{"formula": "Na3NiMn3S8", "sg": "R-3m", "xc": "DFT-r2SCAN", "plasma frequency [eV]": 1.92, "Fermi-surface rms average of vF [×10⁵ m/s]": 2.64, "resistivity–mean free path product (ρλ) [×10⁻¹⁶ Ω m²]": 39.3, "smallest intraband plasma frequency [eV]": 0.92, "maximum Drude plasma frequency [eV]": 2.26, "resistivity–mean free path product along the best axis [×10⁻¹⁶ Ω m²]": 29.4}
{"formula": "CaPdGa", "sg": "Pbcm, #57", "xc": "DFT-r2SCAN", "Bader volume averaged over Ca sites [Å3]": 14.6, "Bader volume averaged over Pd sites [Å3]": 26.2, "Bader volume averaged over Ga sites [Å3]": 20.5}
{"formula": "Ca₄In₃Ga", "sg": "P4/mmm, #123", "xc": "DFT-r2SCAN", "stiffness coefficient c11 [GPa]": 52.7, "stiffness coefficient c12 [GPa]": 30.8, "stiffness coefficient c13 [GPa]": 32.2, "stiffness coefficient c33 [GPa]": 51.6, "stiffness coefficient c44 [GPa]": 40.9, "stiffness coefficient c66 [GPa]": 40.8}
{"formula": "CrMnB2", "sg": "Amm2", "xc": "DFT-r2SCAN", "stiffness coefficient c44 [GPa]": 210, "stiffness coefficient c55 [GPa]": 219, "stiffness coefficient c66 [GPa]": 255}